Calculated properties

crystal  theory  density of states within about 0.4 eV of the Fermi level [states/eV per atom]
bcc Cr  r²SCAN+rVV10  0.664